a-In-Ga-O (cation ratio In:Ga = 1:2), In atom (bonded to 6 O; to 5 O without the defect; 3.65 Å from the defect) at an O vacancy holding one H (charge -1; as H on metal; the missing O was bonded to 1 In and 2 Ga; nearest metals Ga at 1.8 Å, In at 2.1 Å, Ga at 2.4 Å, In at 3.0 Å and Ga at 3.6 Å) by LAK on r2SCAN geometries (remark: such values missed their lab check, which had only other elements; a learned potential made the glass; it may ionize in a larger cell; metals trap two of the electrons, and in HSE06 such forms are almost never as stable as charge +1) → nuclear quadrupole interaction constant C_Q(¹¹⁵In) 304 MHz
InGaZnO4 (P2/m, No. 10), gallium-site gold, Ga and Zn ordered in rows, charge -1, spin 1/2, about Cs symmetry, nucleus: Ga with 5 O at 1.91 to 1.97 Å, 3.12 Å from the atom with the most spin by r2SCAN on HSE06 geometries → e²qQ/h for ⁶⁹Ga -14.8 MHz, net spin within the atom's Voronoi cell -0.001 electrons